Q: What does r2SCAN ΔSCF on HSE06 geometries give for a Si atom (bonded to 1 H at 1.69 Å and 4 Si at 2.34 to 2.49 Å; bonded to the added H; 7.8 Å into the Si from the interface) at interstitial H (charge -1; 8.9 Å into the Si from the interface) in a stack of Si(001)–SiO2 interface model 3 (remark: atoms' shifts narrowly missed their lab check; one small model of the interface; the frozen core made Si's shifts 12% too large in test molecules)?
A: The ΔBE(Si 2p) vs. the interior mean of defect-free Si is -0.47 eV.